Computed values

When HfTi2Ga4 [Immm, #71] is calculated with HSE, the density of states within about 0.2 eV of the Fermi level is 0.349 states/eV per atom.
We ran SCAN+rVV10 on Mn3Si (trimanganese silicide) [Fm-3m, #225] and found that its density of states within about 0.2 eV of the Fermi level is 0.713 states/eV per atom, its mean Fermi velocity is 2.549 10⁵ m/s, its spin polarisation near the Fermi level is 23.03 % and its largest spin moment on one atom is 3.166 μB. Measurements on it find an ordered moment of 0.2 μB (Heusler type, for Mn, Mn II site, approximate).
When VRu2MoN4 [P-3m1, #164] is calculated with GGA-PBEsol, the density of states within about 0.2 eV of the Fermi level is 0.798 states/eV per atom.
When Cd6Ni [R-3, #148] is calculated with r²SCAN, the density of states within about 0.2 eV of the Fermi level is 0.321 states/eV per atom, the shear modulus (Hill average) is 6.76 GPa, the Young's modulus (Hill average) is 19.69 GPa, the elastic constant C11 is 93.21 GPa, the elastic constant C12 is 71.08 GPa and the elastic constant C13 is 62.18 GPa.
We ran HISS on FeCo3Pt [P21/m] (-0.75% biaxial strain in the (001) plane) (remark: doubtful: the cells may be in different spin or electronic states, so their differences needn't come from the stated change) and found that its density of states within about 0.2 eV of the Fermi level is 0.202 states/eV per atom, its spin polarisation near the Fermi level is -13.07 % and its largest spin moment on one atom is 3.410 μB.
When BaYCo2O5 [P4/mmm] (spins alternating (001) planes) is calculated with GGA-PBEsol, the density of states within about 0.2 eV of the Fermi level is 0.846 states/eV per atom, the largest spin moment on one atom is 1.452 μB and the energy relative to the ferromagnetic start is -23.68 meV per Co atom.
When B2Sb3N4P [I-4m2, #119] is calculated with rMS-RPBEl, the density of states within about 0.2 eV of the Fermi level is 0.304 states/eV per atom.
We ran vdW-DF3-opt1 on CaLaGaSi [Amm2, #38] and found that its density of states within about 0.2 eV of the Fermi level is 0.477 states/eV per atom and its mean Fermi velocity is 3.021 10⁵ m/s.
We ran PBEsol+SOC on AgTmS2 [R-3m] and found that its density of states within about 0.2 eV of the Fermi level is 2.107 states/eV per atom, its largest spin moment on one atom is 1.371 μB and its largest orbital moment on one atom, in size is 2.421 μB.
We ran WC on BaPdSiGe2 [I4mm, #107] and found that its density of states within about 0.2 eV of the Fermi level is 0.386 states/eV per atom.
We ran r²SCAN on CaEuFe4Si4 [Cmmm, #65] (under biaxial strain of -3% in the (010) plane, other dimensions fixed) (remark: doubtful: it relaxed to a cell whose proportions differ from the given one's by over 8%) and found that its density of states within about 0.2 eV of the Fermi level is 0.556 states/eV per atom, its spin polarisation near the Fermi level is 66.40 %, its largest spin moment on one atom is 6.662 μB, its energy relative to the unstrained cell is 23.00 meV/atom and its mean in-plane stress, positive in tension is -8.380 GPa.
When Sn4CGe3 [P3m1, #156] is calculated with r²SCAN (remark: doubtful), the density of states within about 0.2 eV of the Fermi level is 0.242 states/eV per atom.